Sr4CaCd (P4/mmm) / HSEsol / cell volume per atom: 44.9 Å^3/atom
MgTcF6 (R-3), at 10 GPa / CHGNet 0.3.0 (machine-learned potential) / cell volume per atom: 11.1 Å^3/atom
rhombohedral CsNaTlBi (R3m) / r²SCAN / effective mass of electrons: 0.34 m_e
triclinic Al5GaP5As (P1) / GGA-PBEsol / orientationally averaged effective hole mass (harmonic average): 0.303 m_e
CdHg3S3Se (Amm2) / Stillinger-Weber (force field) / lowest optical phonon frequency at Γ (imaginary shown as negative): 57.98 cm⁻¹
trigonal Pd2In3 (P-3m1) / HSEsol / calculated energy gap: 0.00 eV
tetragonal NpCuNO (P4/nmm) / GGA-PBEsol / electronic DOS in a window of about ±0.2 eV centered on the Fermi energy: 1.482 states/eV per atom / near-E_F spin polarization: 99.66 % / maximum atom-resolved spin moment: 2.623 μ_B
rhombohedral Cd2Zn3SSe4 (R3m) / r²SCAN / orientationally averaged effective hole mass (harmonic average): 0.372 m_e
Sc3Te2Se2 (C2/m) / HSE06 / E_f: -1.68 eV per atom
triclinic CaZrSiGeO7 (P1), -2.4% biaxial strain in (001), no Poisson relaxation / r²SCAN (remark: doubtful: two programs disagree under PBEsol) / strain energy per atom: 15.41 meV/atom
LaBi2O4Cl (P4/mmm) / r2SCAN+rVV10 / cell volume per atom: 17.6 Å^3/atom
orthorhombic LuNiIn2 (Cmcm), +1.2% (001) biaxial strain / r²SCAN / electronic DOS in a window of about ±0.2 eV centered on the Fermi energy: 0.388 states/eV per atom / strain energy per atom: 1.858 meV/atom / avg. in-plane stress (+ = tension): 1.357 GPa
Ni2InSn2 (P3m1) / rSCAN (remark: doubtful: it includes the strain energy of another functional's geometry) / E_f: -0.08 eV per atom
rhombohedral VZrCN (R3m) / optB88-vdW / electronic DOS in a window of about ±0.2 eV centered on the Fermi energy: 0.472 states/eV per atom / average Fermi velocity: 3.829 10⁵ m/s
wurtzite-kesterite Ag2ZnSiS4, at p = 6 GPa / PET-MAD-S 1.6 (machine-learned potential) / cell volume per atom: 19.2 Å^3/atom
orthorhombic CoNiAgCu (Pmm2) / GGA-PBEsol / cell volume per atom: 12.3 Å^3/atom